Computed values

As3La6Sb2Te [C2/m]
functional: r2SCAN+rVV10
V/N: 32 Å³/atom

Br7SeV3 [Cm]
functional: r2SCAN+U+rVV10
V/N: 26 Å³/atom

Sc3Mn3Ge2Si [P-62m]
functional: r2SCAN meta-GGA
V/N: 17 Å³/atom

C16H14CdN4O2Se2 [P21/c]
functional: r2SCAN+rVV10
V/N: 12 Å³/atom

CrSe3Sn [R-3]
functional: r2SCAN+rVV10
V/N: 24 Å³/atom

Ba2GeO2S2 [P21/m]
functional: r2SCAN meta-GGA
V/N: 23 Å³/atom

AcCl6In2Rb [R3]
functional: r2SCAN+rVV10
V/N: 33 Å³/atom

BiSc5Zn2 [I4/mcm]
functional: r2SCAN meta-GGA
V/N: 22 Å³/atom

Cu4GaZr [F-43m]
functional: r2SCAN meta-GGA
V/N: 14 Å³/atom

AgCa5Pt2 [I4/mcm]
functional: r2SCAN meta-GGA
V/N: 27 Å³/atom

LaPdY2 [P4/mmm]
functional: r2SCAN meta-GGA
V/N: 28 Å³/atom

C14H10Br2CoN2S2 [P2/c]
functional: r2SCAN+rVV10
V/N: 12 Å³/atom